Computed values

| Compound | Symmetry | System | Functional | Remark | Result |
|---|---|---|---|---|---|
| pristine Rh(111) slab | - | band of the skeletal bend at C bonded to Co, O and three Rh (mixed with the antisymmetric Co-C stretch of CH bonded to two C and Co; antisymmetric Rh-C stretch of C bonded to Co, O and three Rh; one mode per cell) at the reacting site after the step CoCp(CO)2 → Co(C5H5)(CO)* + CO*, supercell cross-section 1.0 nm² | rev-vdW-DF2 | such values missed their lab check in r2SCAN+rVV10; the product may have lower forms | harmonic wavenumber 354 cm-1 |
| (101)-oriented alpha-cristobalite SiO2 with 4.9 Q3 Si-OH surface sites per nm² | - | band of the O-H stretch of OH bonded to Hf (the 3rd highest in wavenumber of 3 such; one mode per cell) at the reacting site before the step Hf-O-H* + TiCl4 → Hf-O-TiCl3* + HCl (earlier: HfCl4 binds at O-H and loses Cl as HCl, then H2O replaces the grafted group's Cl with OH, releasing HCl (three times)), supercell cross-section 1.6 nm² | r²SCAN+rVV10 | such values missed their lab check in r2SCAN+rVV10 | harmonic wavenumber 3807 cm-1; anharmonic wavenumber (Morse estimate) 3623 cm-1; harmonic wavenumber with D in place of H 2771 cm-1 |
| cubic scandium sesquioxide | - | F-H pair (F_O–H_i), charge 0, C1 symmetry, local vibrational mode: the highest of 3 | RPBE at r²SCAN's lattice | - | harmonic wavenumber (80-site cell, one k-point) 1392 cm-1 |
| bixbyite diindium trioxide | Ia-3 | C-F pair (C_O–F_O), charge +1, C1 symmetry, local vibrational mode: the 3rd highest of 3, mostly of atoms other than the defect's C and F, in a phonon gap | RPBE at r²SCAN's lattice | its lab check passed, but had no case like this; may lie within the host's longitudinal optical band | harmonic wavenumber 265 cm-1 |